DFT results

formula	system	theory	remark	minimum log10 ratio of the uptake rate on Mo(110) to that on Si3N4 at 150 °C	minimum log10 ratio of the uptake rate on Mo(110) to that on Si3N4 at 250 °C	minimum log10 ratio of the uptake rate on Mo(110) to that on Si3N4 at 350 °C	upper end of the range of log10(rate on Mo(110) / rate on Si3N4) for uptake at 150 °C	upper end of the range of log10(rate on Mo(110) / rate on Si3N4) for uptake at 250 °C	upper end of the range of log10(rate on Mo(110) / rate on Si3N4) for uptake at 350 °C
bare Mo(110) versus amorphous Si3N4 with surface densities of 4.3 nm⁻² NH2 and 4.3 nm⁻² NH	initial uptake of Mo(C6H6)2 after the inhibitor bis(dimethylamino)dimethylsilane (100 Pa; a full layer wherever it stays), precursor pressure at the surface 10 Pa	transition-state theory on rev-vdW-DF2//r2SCAN+rVV10 (no better than guessing on published processes)	this method missed its lab check on sticking probabilities; first steps on ideal surfaces, not a film's selectivity; one patch of a glass that a learned potential made; the limits are for a further step that takes 1 s or no time; the slab has a lower form; this approach missed its lab check on selectivity; uptake on Mo(110) may be too high; uptake on Si3N4 may be too low	-1.1	-0.8	-0.6	2.5	1.9	1.6